When B on C's site next to interstitial O in 4H-SiC in P63mc (4H polytype, charge 0, spin 1/2, on the hexagonal site of C, about Cs symmetry, nucleus: B with 1 O at 1.40 Å and 3 Si at 1.89 to 2.09 Å, part of the defect and with the most spin) is calculated with hybrid DFT (HSE06) (remark: this charge is never the stable one; in a test radical the isotropic part was over 25% off the all-electron value), the boron-11 hyperfine tensor eigenvalue closest to zero is -3.43 MHz, the middle ¹¹B hyperfine tensor eigenvalue (ordered by magnitude) is -4.73 MHz, the principal ¹¹B hyperfine coupling constant with the largest absolute value is 86.0 MHz and the core polarisation term of the ¹¹B isotropic HFCC is -38.9 MHz. We ran hybrid DFT (HSE06) on a boron–nitrogen divacancy (VB–VN) in cubic BN (charge +2, spin 1, about C3v symmetry, nucleus: B with 4 N at 1.56 to 1.57 Å, 2.9 Å from the atom with the most spin, mean of 6 alike) (remark: in a test radical the isotropic part was over 25% off the all-electron value) and found that its boron-11 hyperfine tensor eigenvalue closest to zero is -0.23 MHz, its middle ¹¹B hyperfine tensor eigenvalue (ordered by magnitude) is -1.25 MHz, its principal ¹¹B hyperfine coupling constant with the largest absolute value is -1.39 MHz and its core polarisation term of the ¹¹B isotropic HFCC is 0.11 MHz.